Hf2Br6Cl (C2) was studied in r2SCAN+rVV10, where its weight loss as bromine in the first decomposition step equals 18.3 %.
CsCdBr3 (Imma) was studied in r2SCAN+rVV10, where its weight loss as bromine in the first decomposition step equals 32.9 %.
Hf2PoBr6 (C2/m) was studied in r2SCAN+rVV10, where its weight loss as bromine in the first decomposition step equals 34.4 %.
Mg2HfBr6 (P3m1) was studied in r2SCAN+rVV10, where its weight loss as bromine in the first decomposition step equals 11.3 %.